First-principles data

With TASK, we obtain for an O vacancy near the interface of SiO2 on the ±c polar faces of 4H-SiC (3.4 Å into a-SiO2 from interface 1, SiO2/4H-SiC(0001) (Si face), 2 Si neighbors) (remark: one site in one model; the same calculation in HSE06 missed its lab check) a U_eff (q = +1) of -0.58 eV.

Calculations on an isolated pair of neutral Pd and Cd atoms (lowest electronic state found, classical scattering by the repulsive part of the potential, by centre-of-mass energy) with scalar-relativistic LDA (remark: not checked against measurements) yield a cross section for momentum transfer at an energy of 100 eV of 5.20 Å², a cross section for momentum transfer at an energy of 300 eV of 3.35 Å², a cross section for momentum transfer at an energy of 1000 eV of 1.88 Å² and a cross section for momentum transfer at an energy of 3000 eV of 1.04 Å².

Calculations on monoclinic (P21/c) ZrO2 with Si on 12.5% of the cation sites (stress-free, one quasi-random Zr28Si4O64 cell) with r2SCAN+rVV10 (remark: the monoclinic phase is strongly distorted; a more distorted form of the stress-free monoclinic phase is lower) yield an ε_r^S (static, mean) of 21.7, a smallest principal component of the clamped static dielectric tensor of 17.8, an ε_2^S (static, ε_1^S ≤ ε_2^S ≤ ε_3^S, principal values) of 22.2 and a highest principal component of the static clamped-strain permittivity of 25.1.

Calculations on an intermediate of the gas-phase ligand exchange Ti(CH3)Cl3 + Al(CH3)3 → Ti(CH3)2Cl2 + Al(CH3)2Cl (singlet, with both the old and the new bonds) with ωB97X-D3(BJ) yield a titanium–chlorine distance for the bond that the reaction cleaves of 2.57 Å, a Ti-Cl Mayer bond order (bond broken by the reaction) of 0.50, an aluminum–carbon distance for the bond that the reaction cleaves of 2.03 Å, an Al-C Mayer bond order (bond broken by the reaction) of 0.71, a r(Ti–C) for the bond made in the reaction of 2.43 Å and a Ti-C Mayer bond order (bond formed by the reaction) of 0.50.

With transition-state theory on optB88-vdW//r2SCAN+rVV10, we obtain for bis(ethylcyclopentadienyl)ruthenium adsorbed on clean TiN(100) (A = 1.16 nm², P = 10 Pa) (remark: not checked against measurements; its electronic state is in doubt) a log10 of the equilibrium fractional coverage by the intact molecule at 250 °C, ignoring reactions of -4.0.

With HSE06 ΔSCF on r2SCAN+rVV10 geometries, we obtain for a surface In atom (bonded to 5 O, and to O of the adsorbate; 1.3 Å below the adsorbate-free surface's top heavy atom; one of 2 alike) beside the adsorbed product of the step MoO2Cl2 → MoO2Cl* + Cl* on bare bixbyite In2O3(111) (coverage 0.56 per nm²) (remark: its lab check passed, but had no case like this; its calibration, in a metal, may not carry over; the product may have lower forms) a binding energy E_b of the indium 3d5/2 level with respect to the vacuum level of the surface without adsorbates (calibrated to one measured line) of 449.45 eV.

With RPBE, we obtain for a 6-atom Ru cluster on bare β-Mo2N(001) (lowest form found, unreacted with the surface) (remark: the same calculation in r2SCAN+rVV10 missed its lab check; a larger cell may hold a lower, longer shape) a formation energy per atom with respect to bulk metal of 1.15 eV and an E_b/n relative to isolated gas-phase atoms (positive = bound) of 4.83 eV.

With transition-state theory on r2SCAN+rVV10, we obtain for the reaction O-H* + Hf(NMe2)4 → O-Hf(NMe2)3* + HNMe2 (Hf(NMe2)4 = tetrakis(dimethylamido)hafnium) at a full inhibitor layer of ethanol (bound by EtOH + OH* → C2H5O* + H2O; 5.9 per nm²) on amorphous HfO2 with 6.7 OH/nm² (A = 1.19 nm², P = 10 Pa) (remark: not checked against measurements; a lower path may exist; from a constrained structure, not a true saddle; one patch of a glass that a learned potential made; with estimated vibrations) a log₁₀ of the Arrhenius prefactor for the surface reaction starting from the adsorbed state, in s⁻¹, at 250 °C of 9.9 and a common logarithm of the forward reaction rate coefficient (per second, from the adsorbed state) at 250 °C of -29.7.